Simulation summary

Task: estimate the r2SCAN meta-GGA result for Na3Ba2Th3F18 (Cm).
Answer: electronic contribution to the dielectric constant from r2SCAN 2.79

Task: estimate the r²SCAN+rVV10 result for Li31ZnO(CN2)15(OH) (Cm).
Answer: heat of formation -0.81 eV per atom

Task: estimate the r2SCAN meta-GGA result for the (111) Cu2 N1 Ni1 surface (P4/mmm).
Answer: work function Φ 5.75 eV

Q: What does r2SCAN meta-GGA give for Y4N2SF2 (R-3m)?
A: The weighted surface energy of the Wulff shape is 0.53 J/m², the proportion of the equilibrium particle surface occupied by the dominant facet type is 60 %, the equilibrium morphology flatness is 3.39, the elongation of the equilibrium crystal habit is 1, the particle sphericity from the Wulff construction is 0.67 and the 5 nm particle formation energy is -2.563 eV per atom.

Q: What does r²SCANh give for Ni10 Si1 V3 (C2/m) (remark: the magnetic order is undecided)?
A: The maximum magnetic moment on an individual atom is 1.06 μ_B and the saturation magnetisation μ_0M_s is 0.08 T.

Q: What does HSE06 hybrid DFT give for Hf3 Li4 Mg24 O40 Zn8 (P1)?
A: The theoretical minimum direct band gap is 5.12 eV.

Task: estimate the DD-RSH-CAM with spin-orbit coupling result for Ge1 Hf1 O5 Rb2 (Cmcm).
Answer: theoretical bandgap energy 7.33 eV

Task: estimate the r2SCAN meta-GGA result for the (11-28) Ba1 Pt1 Sb1 surface (P6_3/mmc).
Answer: work function Φ 3.44 eV

Task: estimate the r2SCAN meta-GGA result for the (01-12) surface of Ba8Zn9Al2Si35 (R3).
Answer: surface energy σ 0.85 J/m²

Task: estimate the r²SCAN+rVV10 result for ordered Mg0.25Hg0.5Zn0.25S (I-42m).
Answer: shear modulus G 18 GPa and E 50 GPa

Task: estimate the r2SCAN meta-GGA result for Au1 Ta2 W1 (Fm-3m).
Answer: heat of formation 0.10 eV per atom

Task: estimate the r2SCAN meta-GGA result for N7 Ti6 (P-3m1).
Answer: volume per atom 9.5 Å³/atom

Task: estimate the the study of adsorption in HSE06+D4 (starting from r²SCAN's structures) result for the (001) Au12 C21 Si2 Ti28 surface (P-1).
Answer: E_ads(H) from HSE06+D4 -0.45 eV, E_ads(Cl) from HSE06+D4 -1.25 eV and E_ads(H) − E_ads(Cl) (HSE06+D4) 0.80 eV

Task: estimate the HSE06 hybrid DFT result for ordered Ba0.5Sr3.5Si2Se3 (P2_1/m).
Answer: theoretical minimum direct band gap 1.70 eV and theoretical energy gap including spin-orbit interaction 1.67 eV

Task: estimate the r2SCAN meta-GGA result for Ga1 Ni2 Pd4 Si5 (P2_1).
Answer: shear modulus G 68 GPa and E 180 GPa

Task: estimate the HSE06 hybrid DFT result for Ca2ErTaO6 (Pc) (remark: 4f moments left out).
Answer: magnetic moment 0.00 μ_B/atom

Task: estimate the r²SCAN+rVV10 result for Ba2Cu (P63/mmc).
Answer: volume per atom 45.1 Å³/atom

Task: estimate the r²SCAN+U result for B1 Mo1 O3 (R-3c).
Answer: shear modulus G 81 GPa and E 214 GPa

Task: estimate the r2SCAN meta-GGA result for Ba2 Ni1 O6 Ti1 (R3m).
Answer: heat of formation -2.67 eV per atom

Task: estimate the r2SCAN meta-GGA result for B6 Fe20 Ge3 (Fm-3m).
Answer: theoretical bandgap energy 0.00 eV

Task: estimate the r2SCAN meta-GGA result for Y2Pt (Pnma).
Answer: density ρ 8.20 g/cm3, formation energy ΔEcp relative to the most competing phases -18 meV per atom, E_coh 5.64 eV per atom and D(EF) 0.93 per eV per atom

Task: estimate the r2SCAN meta-GGA result for TaCo2Ru (P4/mmm).
Answer: shear modulus G 124 GPa and E 313 GPa

Task: estimate the r2SCAN meta-GGA result for the (11-29) surface of Mg3Ni5Pt (R-3m).
Answer: surface energy σ 1.78 J/m²

Q: What does r2SCAN meta-GGA give for Sc7Pd40Sn8Si (I4/mmm) (no spin)?
A: The volume per atom is 17.0 Å³/atom.